Task: estimate the PBEsol result for In4Sn [C2/m].
Answer: density of states within about 0.4 eV of the Fermi level 0.469 states/eV per atom

Task: estimate the PBEsol result for Ti2PdCu2Zn2 [R-3m].
Answer: density of states within about 0.4 eV of the Fermi level 0.592 states/eV per atom, spin polarisation near the Fermi level 0.45 % and largest spin moment on one atom 0.420 μB

Q: What does PBEsol give for a neutral Al-on-As antisite (site 2 of 2) in GaAl2N2As [P1] (24-atom cell)?
A: The density of states within about 0.4 eV of the Fermi level is 0.131 states/eV per atom.

Q: What does HSE12s give for a neutral Zn self-interstitial in MgLa2Zn3Al4 [P-4m2] (periodic cell with 30 atoms)?
A: The density of states within about 0.4 eV of the Fermi level is 0.243 states/eV per atom.

Q: What does LDA give for Ca2TiRh4As3 [P-4m2]?
A: The density of states within about 0.4 eV of the Fermi level is 0.608 states/eV per atom.

Task: estimate the PBEsol result for Co8CuIrAl10 [P2/m].
Answer: density of states within about 0.4 eV of the Fermi level 0.477 states/eV per atom and energy of mixing from Co4CuAl5 and Co4IrAl5 in the R-3m structure -0.930 meV/atom

Task: estimate the PBEsol result for Ag3Au5Sn8 [C2/m].
Answer: density of states within about 0.4 eV of the Fermi level 0.345 states/eV per atom and energy of mixing from AuSn and AgSn in the P63/mmc structure -8.104 meV/atom

Q: What does HSE12 give for IrPtSi [P4/nmm]?
A: The density of states within about 0.4 eV of the Fermi level is 0.272 states/eV per atom.

Task: estimate the r2SCAN result for a Be atom occupying a Si lattice site in diiron silicide (Fe2Si) [P-3m1] (1 out of 12) (remark: doubtful).
Answer: density of states within about 0.4 eV of the Fermi level 0.562 states/eV per atom, spin polarisation near the Fermi level 3.07 %, net spin moment of the cell 28.38 μB and largest spin moment on one atom 2.743 μB

Q: What does r2SCAN+rVV10 give for the neutral Ir vacancy in Fe3Ir [Fm-3m] (periodic cell with 32 atoms)?
A: The density of states within about 0.4 eV of the Fermi level is 0.538 states/eV per atom, the spin polarisation near the Fermi level is -35.00 %, the net spin moment of the cell is 74.97 μB and the largest spin moment on one atom is 3.140 μB.

Task: estimate the r2SCAN result for a neutral Cu vacancy in Sc3Cu2Ga9 [Immm] (42-atom cell).
Answer: density of states within about 0.4 eV of the Fermi level 0.335 states/eV per atom

Task: estimate the r2SCAN result for Al substituting for Ni in YNi3Cu2 [P6/mmm] (1 in 18).
Answer: density of states within about 0.4 eV of the Fermi level 0.691 states/eV per atom

Task: estimate the HSE06+D3(BJ) result for In substituting for Ga (3-fold site) in GaB3N2P2 [Cm] (1 in 4).
Answer: density of states within about 0.4 eV of the Fermi level 0.081 states/eV per atom

Q: What does r2SCAN give for CaTi4O8 [R-3m]?
A: The density of states within about 0.4 eV of the Fermi level is 0.533 states/eV per atom.

Q: What does r2SCAN give for an Ag atom occupying a Nb lattice site (5-fold site) in Ba2Nb5O9 [P4/mmm] (1 out of 10)?
A: The density of states within about 0.4 eV of the Fermi level is 0.121 states/eV per atom.

Task: estimate the r2SCAN+SOC result for Ir2Ga9 [Pc].
Answer: density of states within about 0.4 eV of the Fermi level 0.207 states/eV per atom

Task: estimate the r2SCAN result for a Mn atom occupying a Zr lattice site in dizirconium silicide (Zr2Si) [I4/mcm] (1 out of 16).
Answer: density of states within about 0.4 eV of the Fermi level 0.539 states/eV per atom, spin polarisation near the Fermi level 10.55 %, net spin moment of the cell 1.902 μB and largest spin moment on one atom 3.522 μB

Task: estimate the r2SCAN+SOC result for a Si atom occupying an In lattice site (next to 1 As and 5 Sb) in In7As3Sb4 [C2/m] (1 out of 21).
Answer: density of states within about 0.4 eV of the Fermi level 0.458 states/eV per atom

Task: estimate the r2SCAN result for Sn substituting for Al (next to 6 Ni) in Pt2Ni2Cu2Al9 [P-3m1] (1 in 27).
Answer: density of states within about 0.4 eV of the Fermi level 0.198 states/eV per atom

Task: estimate the r2SCAN-L result for Sb substituting for Si (site 4 of 4) in NbW3Si8 [P4/mmm] (1 in 32).
Answer: density of states within about 0.4 eV of the Fermi level 0.197 states/eV per atom

Q: What does r2SCAN+rVV10 give for Sc3Hf3MnTeSe [P-6]?
A: The density of states within about 0.4 eV of the Fermi level is 0.731 states/eV per atom, the spin polarisation near the Fermi level is 3.07 % and the largest spin moment on one atom is 2.505 μB.

Q: What does LAK give for a neutral Rh-on-Hf antisite defect in HfRhNiSn [F-43m] (periodic cell with 32 atoms)?
A: The density of states within about 0.4 eV of the Fermi level is 0.648 states/eV per atom.

Task: estimate the HISS result for Ag substituting for Ta in TaSi2 [P3212] (1 in 9).
Answer: density of states within about 0.4 eV of the Fermi level 0.238 states/eV per atom

Q: What does HSE06 give for a neutral In-on-Sc antisite defect in Sc3Ag3InSe8 [R-3m] (periodic cell with 30 atoms)?
A: The density of states within about 0.4 eV of the Fermi level is 0.357 states/eV per atom.

Task: estimate the r2SCAN-L result for AsSb5 [Cm].
Answer: density of states within about 0.4 eV of the Fermi level 0.129 states/eV per atom

Task: estimate the LDA result for a Ga atom occupying an Al lattice site in Sc4AlN3 [P63/mmc] (25% Ga substitution).
Answer: density of states within about 0.4 eV of the Fermi level 0.275 states/eV per atom

Task: estimate the PBEsol result for a neutral Mo vacancy in Rb2MoBr5I [I4mm] (36-atom cell).
Answer: density of states within about 0.4 eV of the Fermi level 0.352 states/eV per atom, spin polarisation near the Fermi level 90.82 %, net spin moment of the cell 6 μB and largest spin moment on one atom 1.555 μB

Q: What does PBEsol give for a Pb atom occupying an Al lattice site (site 3 of 3) in RuNi4Al5 [P4/mmm] (1 out of 20)?
A: The density of states within about 0.4 eV of the Fermi level is 0.454 states/eV per atom.

Task: estimate the PBEsol result for Pd substituting for Ag in LaY4Ag [P4/mmm] (1 in 4).
Answer: density of states within about 0.4 eV of the Fermi level 1.391 states/eV per atom

Q: What does PBEsol give for Ni2CuAl [R-3m]?
A: The density of states within about 0.4 eV of the Fermi level is 1.040 states/eV per atom, the spin polarisation near the Fermi level is -16.91 %, the shear modulus (Hill average) is 71.10 GPa, the Young's modulus (Hill average) is 187.2 GPa, the elastic constant C11 is 270.7 GPa and the elastic constant C12 is 125.1 GPa.

Task: estimate the HISS result for the neutral Ti vacancy (next to 3 C) in Ti5Al2CN2 [R-3m] (periodic cell with 40 atoms).
Answer: density of states within about 0.4 eV of the Fermi level 0.425 states/eV per atom

Q: What does PBEsol give for a Mg atom occupying a Sr lattice site in BaSrPtZn [R3m] (1 out of 7)?
A: The density of states within about 0.4 eV of the Fermi level is 0.698 states/eV per atom.